Computed values

compound & case & theory & remark & result \\
\hline
Nb in place of one W atom 2.2 Å below the W(110) surface & - & r2SCAN+rVV10 on rescaled rev-vdW-DF2 geometries & the same calculation in rev-vdW-DF2 missed its lab check on pure metals & formation energy of substitutional Nb on the W site (referenced to the elemental solids) -0.39 eV; ΔE$_{seg}$ (this site minus the equivalent site at 4.4 Å depth) 0.02 eV \\
amorphous Pd$_{80}$Si$_{20}$ with one Pd atom replaced by Al & arithmetic mean over sites & RPBE on r2SCAN geometries & not checked against measurements; a learned potential made the glass & E$_f$ of the substitutional defect relative to bulk Al and bulk Pd -0.91 eV \\
substitutional Mo impurity at a lattice site 4.5 Å beneath the (111) surface of Pd & - & BEEF-vdW on rescaled rev-vdW-DF2 geometries & the same calculation in rev-vdW-DF2 missed its lab check on pure metals & formation energy of substitutional Mo on the Pd site (referenced to the elemental solids) -1.01 eV \\
substitutional Ga impurity at a lattice site 2.2 Å beneath the (111) surface of Ir & - & rev-vdW-DF2 & this method missed its lab check on pure metals & ΔE$_{sub}$ (Ga from GaH$_3$(g) − 3/2 H$_2$(g), Ir to Ir(s)) -2.00 eV; ΔE$_{seg}$ (this site minus the equivalent site at 4.4 Å depth) -0.40 eV \\
Hf substituting for one Mo atom at a depth of 1.2 Å in Si-terminated hexagonal MoSi$_2$(10$\bar{1}$1) & - & rev-vdW-DF2 & this method missed its lab check on pure metals & formation energy of substitutional Hf on the Mo site (referenced to the elemental solids) -0.21 eV; ΔE$_{seg}$ (this site minus the equivalent site at 4.6 Å depth) -0.37 eV \\
Pt_Ti defect at a depth of 4.2 Å in Si-terminated C49-TiSi$_2$(021) & axes a < c < b & r2SCAN+rVV10 on rescaled rev-vdW-DF2 geometries & the same calculation in rev-vdW-DF2 missed its lab check on pure metals; the real surface would probably be partly covered by its own adatoms & formation energy of substitutional Pt on the Ti site (referenced to the elemental solids) 2.77 eV; ΔE$_{seg}$ (this site minus the equivalent site at 4.5 Å depth) 0.19 eV \\
As_Co defect at a site 4.0 Å under the (0001) surface of ferromagnetically ordered Co & - & rev-vdW-DF2 & this method missed its lab check on pure metals & reaction energy for substituting As for Co, consuming AsH$_3$(g) and releasing 3/2 H$_2$(g) and ferromagnetic Co(s) -0.79 eV \\
Ag in place of one Si atom in the top plane of the Si-terminated CoSi2(111) surface & - & rev-vdW-DF2 & this method missed its lab check on pure metals; the thin clean slab is slightly more stable with its upper planes slid & formation energy of substitutional Ag on the Si site (referenced to the elemental solids) 1.34 eV; ΔE$_{seg}$ (this site minus the equivalent site at 6.1 Å depth) -0.81 eV \\